Simulation summary

rev-vdW-DF2 gives H transfer to the surface (SiH3Cl* → SiH2Cl* + H*) on the Si-terminated (112) slab of tetragonal WSi2 with a preadsorbed F layer of 16.9 atoms nm⁻² (1.24 nm² cell) (remark: this method missed its lab check on clean surfaces' barriers; the surface itself rearranges; the layer has a lower arrangement that the search missed; the barrier may be too high, as the path starts above the reactants' lowest state; the layer rearranges into a higher form than its reference, and a lower one may exist; may include a further rebuilding of the surface) an energy barrier for the surface reaction from the adsorbed initial state of 2.44 eV.
HSE06 on r2SCAN geometries predicts that heavily doped GaP (F-43m) with 3.12% substitution of Ga by In ([In] = 7.7×10²⁰ cm⁻³) (periodic array of neutral dopants, at the undoped r2SCAN lattice, no spin-orbit coupling) (remark: this method missed its lab check) has a calculated energy gap change due to doping, between the band edges of host character of -0.014 eV.
DFT (PBEsol) predicts that the band of the bend of OH bonded to Hf (one mode per cell) at the reacting site before the step O-H* + GaEt3 → O-GaEt2* + C2H6 on hydroxylated (-111) face of monoclinic-phase HfO2 with singly coordinated OH at 2.3 nm⁻² and bridging OH at 2.3 nm⁻² (1.3 nm² cell) (remark: such values missed their lab check in r2SCAN+rVV10) has a vibrational frequency in the harmonic approximation of 685 cm-1.
rev-vdW-DF2 gives the band of the wag of SiH2 bonded to C and Ge (mixed with the rock of CH3 bonded to Si; Si-C stretch of CH3 bonded to Si; one mode per cell) at the reacting site after the step SiH3CH3(g) → SiH2CH3* + H* (at the two atoms of one dimer (bare Ge and bare Ge)) on bare Ge(001)-2×1 (2.6 nm² cell) (remark: the product may have lower forms) a vibrational frequency in the harmonic approximation of 642 cm-1.
r2SCAN+rVV10 predicts that Rh_6 on clean monoclinic ZrO2(-111) (lowest flat-lying form) has a r_min(Rh-Rh) within the cluster of 2.45 Å, a d_min(O_surf) of 2.02 Å, a Bader net charge on the supported cluster (positive = electron-deficient) of 0.19 e, a net spin magnetization of the cluster by Hirshfeld partitioning of 5.8 Bohr magnetons and a cluster adhesion energy referenced to the unrelaxed gas-phase cluster in its supported shape (positive means bound) of 8.03 eV.
B3LYP-D4/C-PCM gives the second TS in the aqueous Al-As bond-breaking reaction between H3PO4 and the AlCl2(H2O)-AsH2 cluster model of AlAs (3 further explicit waters, etchant at 1 mol/L, a path on which the metal first binds the new group; at this point: Al-O forms) an Al–As_LG distance (LG: leaving group) of 2.630 Å, an abs(ν_imag) of 68 cm-1, a length of the forming Al–O bond of 2.841 Å and a forming bond–leaving group bond angle of 82 degrees.
G0W0@ωB97X-D3(BJ)//ωB97X-D3(BJ) gives gaseous SiMe3(OEt) (name: ethoxytrimethylsilane) an IE of occupied level 1, numbered from the top with degenerate levels merged of 10.1 eV, an IE of occupied level 2, numbered from the top with degenerate levels merged of 10.7 eV, an IE of occupied level 3, numbered from the top with degenerate levels merged of 11.5 eV, an IE of occupied level 4, numbered from the top with degenerate levels merged of 11.5 eV, an IE of occupied level 5, numbered from the top with degenerate levels merged of 13.3 eV and an IE of occupied level 6, numbered from the top with degenerate levels merged of 13.6 eV.
HSE06 hybrid DFT predicts that S on a lattice site next to Se on a lattice site (S(Si)–Se(Si)) in silicon-I (net spin 1 μB at charge +1 and 0 μB at charge 0) (remark: depends on the cell's size) has a configuration-coordinate difference ΔQ between the q = +1 and q = 0 equilibrium geometries of 0.47 amu^½ Å and a maximum displacement of any atom between the q = +1 and q = 0 geometries of 0.02 Å.